DFT results

2H-CuFeO2 in P63/mmc
functional: r2SCAN+U
thermal pressure slope ∂Pth/∂T along a at 300 K: 2.7 MPa/K
thermal pressure coefficient along the b axis at 300 K: 2.7 MPa/K
compressive thermal stress along c per unit temperature rise in a fixed cell at 300 K: 2.1 MPa/K

NiAs-type AlAs in P63/mmc
functional: DFT (r2SCAN)
thermal pressure slope ∂Pth/∂T along a at 300 K: 3.4 MPa/K
thermal pressure coefficient along the b axis at 300 K: 3.4 MPa/K
compressive thermal stress along c per unit temperature rise in a fixed cell at 300 K: 5.5 MPa/K

LaCoIn₅ in P4/mmm, no. 123
functional: DFT (r2SCAN)
thermal pressure slope ∂Pth/∂T along a at 300 K: 3.3 MPa/K
thermal pressure coefficient along the b axis at 300 K: 3.3 MPa/K
compressive thermal stress along c per unit temperature rise in a fixed cell at 300 K: 3.3 MPa/K

Sc₂SeS₂ in Immm, no. 71
functional: DFT (r2SCAN)
thermal pressure slope ∂Pth/∂T along a at 300 K: 1.9 MPa/K
thermal pressure coefficient along the b axis at 300 K: 1.8 MPa/K
compressive thermal stress along c per unit temperature rise in a fixed cell at 300 K: 1.5 MPa/K

ordered TiGe₁.₅Si₀.₅ in Pmma, no. 51
functional: DFT (r2SCAN)
thermal pressure slope ∂Pth/∂T along a at 300 K: 4.2 MPa/K
thermal pressure coefficient along the b axis at 300 K: 4.2 MPa/K
compressive thermal stress along c per unit temperature rise in a fixed cell at 300 K: 3.1 MPa/K

L10 MnIr in P4/mmm, no. 123
functional: DFT (r2SCAN)
thermal pressure slope ∂Pth/∂T along a at 300 K: 6.0 MPa/K
thermal pressure coefficient along the b axis at 300 K: 6.0 MPa/K
compressive thermal stress along c per unit temperature rise in a fixed cell at 300 K: 5.8 MPa/K

rutile GeO2 in P42/mnm
functional: DFT (r2SCAN)
thermal pressure slope ∂Pth/∂T along a at 300 K: 3.8 MPa/K
thermal pressure coefficient along the b axis at 300 K: 3.8 MPa/K
compressive thermal stress along c per unit temperature rise in a fixed cell at 300 K: 3.7 MPa/K

chalcopyrite CdGeAs₂
functional: r2SCAN+rVV10
thermal pressure slope ∂Pth/∂T along a at 300 K: 1.3 MPa/K
thermal pressure coefficient along the b axis at 300 K: 1.3 MPa/K
compressive thermal stress along c per unit temperature rise in a fixed cell at 300 K: 0.96 MPa/K

alpha-ZrSi in Pnma
functional: DFT (r2SCAN)
thermal pressure slope ∂Pth/∂T along a at 300 K: 3.3 MPa/K
thermal pressure coefficient along the b axis at 300 K: 3.3 MPa/K
compressive thermal stress along c per unit temperature rise in a fixed cell at 300 K: 3.2 MPa/K

GeS2 in I-42d
functional: DFT (r2SCAN)
thermal pressure slope ∂Pth/∂T along a at 300 K: 0.76 MPa/K
thermal pressure coefficient along the b axis at 300 K: 0.76 MPa/K
compressive thermal stress along c per unit temperature rise in a fixed cell at 300 K: 0.85 MPa/K

Mg₂GeO₄ in Pnma, no. 62
functional: DFT (r2SCAN)
thermal pressure slope ∂Pth/∂T along a at 300 K: 3.4 MPa/K
thermal pressure coefficient along the b axis at 300 K: 3.3 MPa/K
compressive thermal stress along c per unit temperature rise in a fixed cell at 300 K: 3.5 MPa/K

LaIr2Si2 in I4/mmm
functional: DFT (r2SCAN)
thermal pressure slope ∂Pth/∂T along a at 300 K: 3.5 MPa/K
thermal pressure coefficient along the b axis at 300 K: 3.5 MPa/K
compressive thermal stress along c per unit temperature rise in a fixed cell at 300 K: 3.1 MPa/K

Al₄CO₄ in Cmc2₁, no. 36
functional: DFT (r2SCAN)
thermal pressure slope ∂Pth/∂T along a at 300 K: 1.1 MPa/K
thermal pressure coefficient along the b axis at 300 K: 0.59 MPa/K
compressive thermal stress along c per unit temperature rise in a fixed cell at 300 K: 0.77 MPa/K

trirutile Bi₂MgO₆
functional: DFT (r2SCAN)
thermal pressure slope ∂Pth/∂T along a at 300 K: 2.2 MPa/K
thermal pressure coefficient along the b axis at 300 K: 2.2 MPa/K
compressive thermal stress along c per unit temperature rise in a fixed cell at 300 K: 3.0 MPa/K

Mo₂C in P3̄1m, no. 162
functional: DFT (r2SCAN)
thermal pressure slope ∂Pth/∂T along a at 300 K: 4.9 MPa/K
thermal pressure coefficient along the b axis at 300 K: 4.9 MPa/K
compressive thermal stress along c per unit temperature rise in a fixed cell at 300 K: 5.4 MPa/K

tetragonal Ta in P4₂/mnm, no. 136
functional: DFT (r2SCAN)
thermal pressure slope ∂Pth/∂T along a at 300 K: 3.0 MPa/K
thermal pressure coefficient along the b axis at 300 K: 3.0 MPa/K
compressive thermal stress along c per unit temperature rise in a fixed cell at 300 K: 3.8 MPa/K

ZrSiTe in P4/nmm, no. 129
functional: r2SCAN+rVV10
thermal pressure slope ∂Pth/∂T along a at 300 K: 2.4 MPa/K
thermal pressure coefficient along the b axis at 300 K: 2.4 MPa/K
compressive thermal stress along c per unit temperature rise in a fixed cell at 300 K: 1.3 MPa/K

omega-Zr
functional: DFT (r2SCAN)
thermal pressure slope ∂Pth/∂T along a at 300 K: 2.3 MPa/K
thermal pressure coefficient along the b axis at 300 K: 2.3 MPa/K
compressive thermal stress along c per unit temperature rise in a fixed cell at 300 K: 1.2 MPa/K

Zn₂SiO₄-I
functional: DFT (r2SCAN)
thermal pressure slope ∂Pth/∂T along a at 300 K: 0.17 MPa/K
thermal pressure coefficient along the b axis at 300 K: 0.17 MPa/K
compressive thermal stress along c per unit temperature rise in a fixed cell at 300 K: 0.37 MPa/K

Nb₃B₂ in P4/mbm, no. 127
functional: DFT (r2SCAN)
thermal pressure slope ∂Pth/∂T along a at 300 K: 3.8 MPa/K
thermal pressure coefficient along the b axis at 300 K: 3.8 MPa/K
compressive thermal stress along c per unit temperature rise in a fixed cell at 300 K: 3.8 MPa/K

Ga₂Te₅ in I4/m, no. 87
functional: r2SCAN+rVV10
thermal pressure slope ∂Pth/∂T along a at 300 K: 0.79 MPa/K
thermal pressure coefficient along the b axis at 300 K: 0.79 MPa/K
compressive thermal stress along c per unit temperature rise in a fixed cell at 300 K: 0.97 MPa/K

scheelite SrWO₄
functional: DFT (r2SCAN)
thermal pressure slope ∂Pth/∂T along a at 300 K: 2.4 MPa/K
thermal pressure coefficient along the b axis at 300 K: 2.4 MPa/K
compressive thermal stress along c per unit temperature rise in a fixed cell at 300 K: 2.7 MPa/K

Y₂FeC₄ in Ibam, no. 72
functional: DFT (r2SCAN)
thermal pressure slope ∂Pth/∂T along a at 300 K: 2.4 MPa/K
thermal pressure coefficient along the b axis at 300 K: 3.0 MPa/K
compressive thermal stress along c per unit temperature rise in a fixed cell at 300 K: 3.4 MPa/K

L10 MnGa
functional: DFT (r2SCAN)
thermal pressure slope ∂Pth/∂T along a at 300 K: 5.1 MPa/K
thermal pressure coefficient along the b axis at 300 K: 5.1 MPa/K
compressive thermal stress along c per unit temperature rise in a fixed cell at 300 K: 4.3 MPa/K

hexagonal La₂O₂S
functional: DFT (r2SCAN)
thermal pressure slope ∂Pth/∂T along a at 300 K: 2.9 MPa/K
thermal pressure coefficient along the b axis at 300 K: 2.9 MPa/K
compressive thermal stress along c per unit temperature rise in a fixed cell at 300 K: 2.9 MPa/K

3R-NbS2 in R3m
functional: r2SCAN+rVV10
thermal pressure slope ∂Pth/∂T along a at 300 K: 1.8 MPa/K
thermal pressure coefficient along the b axis at 300 K: 1.8 MPa/K
compressive thermal stress along c per unit temperature rise in a fixed cell at 300 K: 0.63 MPa/K

spinel Cu2GeO4 in I41/amd
functional: DFT (r2SCAN)
thermal pressure slope ∂Pth/∂T along a at 300 K: 2.4 MPa/K
thermal pressure coefficient along the b axis at 300 K: 2.4 MPa/K
compressive thermal stress along c per unit temperature rise in a fixed cell at 300 K: 1.7 MPa/K

Ba₃Rh(CN)₃ in P6₃/m, no. 176
functional: DFT (r2SCAN)
thermal pressure slope ∂Pth/∂T along a at 300 K: 1.4 MPa/K
thermal pressure coefficient along the b axis at 300 K: 1.4 MPa/K
compressive thermal stress along c per unit temperature rise in a fixed cell at 300 K: 2.2 MPa/K

YPtAs in P6₃/mmc, no. 194
functional: DFT (r2SCAN)
thermal pressure slope ∂Pth/∂T along a at 300 K: 4.3 MPa/K
thermal pressure coefficient along the b axis at 300 K: 4.3 MPa/K
compressive thermal stress along c per unit temperature rise in a fixed cell at 300 K: 3.2 MPa/K

TaW7 in P4/mmm
functional: DFT (r2SCAN)
thermal pressure slope ∂Pth/∂T along a at 300 K: 3.8 MPa/K
thermal pressure coefficient along the b axis at 300 K: 3.8 MPa/K
compressive thermal stress along c per unit temperature rise in a fixed cell at 300 K: 3.9 MPa/K

Sr₆CaHf(BO₃)₆ in R3̄, no. 148
functional: DFT (r2SCAN)
thermal pressure slope ∂Pth/∂T along a at 300 K: 3.1 MPa/K
thermal pressure coefficient along the b axis at 300 K: 3.1 MPa/K
compressive thermal stress along c per unit temperature rise in a fixed cell at 300 K: 2.5 MPa/K

MoB in I4₁/amd, no. 141
functional: DFT (r2SCAN)
thermal pressure slope ∂Pth/∂T along a at 300 K: 5.5 MPa/K
thermal pressure coefficient along the b axis at 300 K: 5.5 MPa/K
compressive thermal stress along c per unit temperature rise in a fixed cell at 300 K: 4.8 MPa/K